First-principles data

When Fe (Im-3m) is measured, the bulk modulus is 160 GPa (bcc). According to GGA-PBEsol, bcc iron [Im-3m, No. 229] has a bulk modulus B of 223 GPa.
As measured, MgO (Fm-3m) has a bulk modulus of 160 GPa (periclase, isothermal). According to PET-MAD-S 1.6 (machine-learned potential), cubic magnesium oxide [Fm-3m, No. 225] has a bulk modulus B of 163 GPa.
According to PET-OMat-S (machine-learned potential), monoclinic Ag2PbSnS4 [C2/m, No. 12] has a bulk modulus B of 59 GPa.
At the EAM (force field) level, Fe5Co6Pt [Pmmm] shows a bulk modulus B of 206 GPa.
At the PET-MAD-S 1.6 (machine-learned potential) level, RhAl3 [Pm-3m] shows a bulk modulus B of 134 GPa.
At the PET-OMat-S (machine-learned potential) level, rhombohedral Hf3Si3N8 [R3, No. 146] shows a bulk modulus B of 162 GPa.
At the MACE-MPA-0 (machine-learned potential) level, rhombohedral In4P2AsSb [R3m, No. 160] shows a bulk modulus B of 53 GPa.
As measured, unstrained BaTiO3 (cubic perovskite, Pm-3m) has a bulk modulus of 200 GPa. At the GGA-PBEsol level, BaTiO3 [Pm-3m] (on the lattice of PbTiO3) shows a bulk modulus B of 213 GPa.
At the r²SCAN level, cubic SbO [Pm-3m, No. 221] shows a bulk modulus B of 116 GPa.
According to rev-vdW-DF2, 1T-niobium ditelluride [P-3m1, No. 164] has a bulk modulus B of 37 GPa.
According to MACE-MPA-0 (machine-learned potential), Zr4Ti2NbN7 [R-3m] has a bulk modulus B of 262 GPa.
At the SevenNet-0 (machine-learned potential) level, monoclinic NiCuAl2 [Cm, No. 8] shows a bulk modulus B of 136 GPa.